Crystal  Symmetry  System  Functional  Computed band gap [eV]
GeSiO₄  P2₁, monoclinic  (001) facet, film 21.1 angstroms in thickness  HSE06@PBE  4.8
Li₄CaN₂  I4₁/amd, tetragonal  (110) facet, film 6.6 angstroms in thickness  PBE+D3  0.0